{"formula": "amorphous indium gallium zinc oxide with an atomic ratio of In:Ga:Zn = 1:4:1", "case": "Ga atom (with a share of the trapped electrons; neighbours O at 1.87, 1.89 and 2.09 Å; nearest metal Zn at 2.47 Å; 1.49 Å from the defect) at an O vacancy (charge 0; the missing O was bonded to 1 In, 2 Ga and 1 Zn; nearest metals Ga at 1.5 Å, Zn at 1.7 Å, Ga at 2.3 Å, In at 2.3 Å and Ga at 3.5 Å)", "xc": "LAK ΔSCF on r2SCAN geometries", "remark": "not checked against measurements; a learned potential made the glass", "ΔBE(Ga 2p) relative to the Ga mean in the defect-free film [eV]": -0.69}